Computed values

An O atom (neighbours Ga at 1.89 Å (which has 5 O), Zn at 1.99 Å (5 O), In at 2.07 Å (3 O); 2.92 Å from the defect) at an O vacancy holding one H (charge 0; as H on metal; the missing O was bonded to 1 In and 2 Ga; nearest metals Ga at 1.8 Å, Ga at 2.0 Å, In at 2.5 Å, In at 2.6 Å and Ga at 3.5 Å) in amorphous multicomponent oxide with In, Ga and Zn cations in a mole ratio of 2:3:1 was studied in LAK on r2SCAN geometries (remark: a learned potential made the glass; it may ionize in a larger cell; this form is never the stable one in HSE06), where its spin-up minus spin-down s-electron count in the atomic PAW sphere equals 0.007 electrons and its p contribution to the atom's net spin in its projector augmented-wave (PAW) sphere equals 0.035 electrons.